Simulation summary

- Nb2NiAl3 (space group R-3m): N12 formation energy -0.54 eV/atom
- PbAl2HfO6 (space group Amm2): SevenNet-l3i5 (machine-learned potential) formation energy -2.67 eV/atom
- Ta3Ru3AgAl (space group Pmm2, No. 25): DFT-r2SCAN formation energy -0.07 eV/atom
- RaAg2SiTe4 (space group I222, No. 23): DFT-PBEsol formation energy -0.46 eV/atom
- MnIr4CuCd2 (space group P4/mmm, No. 123): DFT-r2SCAN formation energy 0.17 eV/atom
- NiIrPt4Al8 (space group P2/m): rev-vdW-DF2 formation energy -0.93 eV/atom
- Cu2HgGeS2Te2 (space group Fmm2, No. 42): PET-OMAD-S (machine-learned potential) formation energy -0.16 eV/atom
- ZrPd2CoSi4 (space group Pm): DFT-PBEsol formation energy -0.61 eV/atom
- La5LuAs6 (space group C2/m, No. 12): MS-PBEl (remark: doubtful: it includes the strain energy of another functional's geometry) formation energy -1.58 eV/atom
- Ge3Si2C (space group P3m1, No. 156): MS1 (remark: doubtful: it includes the strain energy of another functional's geometry) formation energy 0.43 eV/atom
- Au2SiS2Se (space group Imm2, No. 44): DFT-HSE06 (remark: doubtful: it includes the strain energy of another functional's geometry) formation energy -0.15 eV/atom
- ReSn3S2Se6 (space group P3m1): r²SCAN-L (remark: doubtful: it includes the strain energy of another functional's geometry) formation energy -0.31 eV/atom
- SrCuCd2F8 (space group Cmmm, No. 65): DFT-r2SCAN formation energy -2.68 eV/atom
- ordered GeSe0.5Te0.5 (space group Pmn2_1, No. 31): r²SCAN+rVV10 formation energy -0.10 eV/atom
- Zr3Ru (space group Pm-3n, No. 223): DFT (LDA) formation energy -0.17 eV/atom
- Hf2NbSe3Te3 (space group P3m1, No. 156): DFT-HSE06 (remark: doubtful: it includes the strain energy of another functional's geometry) formation energy -1.05 eV/atom